crystal  system  method  minimum O-Ta distance between adsorbate O and surface Ta [Å]
MeOH adsorbate on a clean TaC(100) surface  molecular adsorbate, areal density 0.78 nm⁻²  RPBE  2.45